DFT results

Ba3TiTe5 (Imm2), (011) surface | r2SCAN+rVV10 | surface energy 0.47 J/m²
(01-12) hR24-tungsten triboride surface (R-3m) | r2SCAN | surface energy 3.11 J/m²
CaRh2B2 (calcium rhodium boride) (Fddd), (011) surface plane | r2SCAN+rVV10 | surface energy 2.05 J/m²
Ra3SiO (Pnma), (121) surface | r2SCAN+rVV10 | surface energy 0.54 J/m²
ThTlPb4 intermetallic (P4/mmm), (001) surface plane | r2SCAN+rVV10 | surface energy 0.43 J/m²
YThRu2 intermetallic (Pm-3m), (110) surface plane | r2SCAN+rVV10 | surface energy 1.60 J/m²
(110) LiAlSiO4 surface (Imma) | r2SCAN (remark: may be polar) | surface energy 1.61 J/m²
tantalum diphosphide (TaP2) (C2/m), (001) surface plane | r2SCAN | surface energy 2.06 J/m²
(100) tetragonal pentamolybdenum trisilicide surface | PBE | surface energy 2.39 J/m²
(100) Ce4H(NH2)3N4 surface (Cm) | r2SCAN+rVV10 | surface energy 0.31 J/m²
Ti3Pt5 (Ibam), (011) surface | r2SCAN | surface energy 2.02 J/m²
Nb3Os2CuSn3 intermetallic (Cc), (110) surface plane | r2SCAN (remark: may be polar) | surface energy 1.92 J/m²
KAlSbH (P3m1), (11-22) surface | r2SCAN+rVV10 | surface energy 0.60 J/m²
Nb5Ga4 intermetallic (P63/mcm), (10-10) surface plane | r2SCAN | surface energy 2.03 J/m²
Hf2Sn2N (hafnium tin nitride) (P-3m1), (0001) surface plane | r2SCAN | surface energy 0.13 J/m²
TiMoN2 (titanium molybdenum nitride) (P63/mmc), (10-12) surface plane | r2SCAN | surface energy 1.15 J/m²
(11-20) beta-copper(I) thiocyanate surface (P63mc) | r2SCAN+rVV10 | surface energy 0.21 J/m²
La2Tl intermetallic (P63/mmc), (11-20) surface plane | PBE | surface energy 0.69 J/m²
Hf2Ni (I4/mcm), (211) surface, no spin | r2SCAN+rVV10 | surface energy 2.28 J/m²
CaLaSi (calcium lanthanum silicide) (P63/mmc), (11-22) surface plane | r2SCAN | surface energy 0.64 J/m²
LaTh2 intermetallic (P6/mmm), (10-11) surface plane | PBE | surface energy 0.93 J/m²
Pt2CdZn intermetallic (P4/mmm), (103) surface plane | PBE | surface energy 1.22 J/m²
ScAl3SiC4 (P3m1), (01-12) surface | r2SCAN (remark: may be polar) | surface energy 2.00 J/m²
NbRh intermetallic (Pmma), (011) surface plane | r2SCAN+rVV10 | surface energy 2.61 J/m²